Calculated properties

an index that was given by hand gives tetragonal SnO (gap: HSE06, wavelength: 248, period: 100, width: 30, height: 150) (remark: with an index that was given by hand) an ER of the wire-grid polarizer (WGP) at 248 nm of 59.8 dB, a wire-grid polarizer transmittance at 248 nm of 41 %, an index of refraction of the film at 248 nm of 2.79 and a thin-film extinction coefficient (k) at λ = 248 nm of 1.63.

r2SCAN meta-GGA predicts that CaMgNi4 (F-43m, no. 216) has a hyperbolic bandwidth of 0.00 eV, a C* value in CIELAB colour space of 10, a color coordinate L* of 83, a CIELAB red–green component of -2, a CIELAB b* of 10 and a plasma energy (minimum over polarisation directions) of 3.36 eV.

r2SCAN meta-GGA gives the (0 1 0) surface plane of Nb3W (Cmme, no. 67) a surface energy of 2.57 J m⁻².

r2SCAN meta-GGA gives PtAu4 (I4/mmm, no. 139) a magnetic moment per atom of 0.00 μ_B/atom.

r2SCAN meta-GGA predicts that Si3As4 (C2/m, no. 12) has a volume of 26.2 Å^3/atom.

DD-RSH-CAM with spin-orbit coupling predicts that MgHg2Se3 (Cmc21) has a calculated lowest direct band-to-band transition energy minus band gap in DD-RSH-CAM of 0.00 eV.

r2SCAN meta-GGA predicts that AuGe (Cmmm) has a net transport spin polarization along the majority-spin direction of 0.00 %, a lowest Drude plasma frequency in any crystal direction of 0.88 eV, a maximum plasma frequency over all directions of 4.50 eV, a resistivity × mean free path (ρλ) of 35.0 10⁻¹⁶ Ω m², a ρλ along the best axis of 19.9 10⁻¹⁶ Ω m² and a resistivity times electron mean free path along the axis where the product is largest of 346.5 10⁻¹⁶ Ω m².

r2SCAN meta-GGA gives the (1 0 3) surface plane of AlSi2 (I4_1/amd, no. 141) a surface energy of 0.73 J m⁻².

r²SCAN+U gives Ag2BiNi2(AsO4)3 (I4_1/acd, no. 142) a volume of 12.2 Å^3/atom.

r2SCAN meta-GGA predicts that RbPr2LuRe2O12 (C2/c, no. 15) has a formation enthalpy of -2.57 eV per atom.

r2SCAN meta-GGA gives Y2MgHfO6 (P2_1/c, no. 14) a static dielectric constant of 21.6.

r²SCAN+rVV10 predicts that BaSi2 (I4_1/amd, no. 141) has a shear modulus of 23 GPa and a modulus of elasticity of 60 GPa.